Simulation summary

Within r²SCAN on HSE06 geometries, a defect pair of a N substitutional on C and a Be substitutional on Si (N_C–Be_Si) in 4H-SiC (P6₃mc) (4H polytype, charge 0, spin 1/2, on the hexagonal site of C and the hexagonal site of Si, about Cs symmetry, nucleus: C with 4 Si at 1.89 to 1.91 Å, 2.98 Å from the atom with the most spin, mean of 2 alike) is found to have an integrated spin magnetization in the atom's Voronoi volume of 0.058 electrons. A substitutional Bi dopant (Bi_Si) in Si (charge 0, spin 1/2, about Td symmetry, nucleus: Bi with 4 Si at 2.63 Å, part of the defect, 2.63 Å from the atom with the most spin) was studied in HSE (remark: the cell is far too small for this state), where its integrated spin magnetization in the atom's Voronoi volume equals 0.008 electrons, its spin-up minus spin-down s occupation in the atom's PAW sphere equals 0.027 electrons, its p-orbital spin population in the atom's PAW sphere equals -0.015 electrons and its atomic d spin population ρd (PAW sphere) equals 0.001 electrons.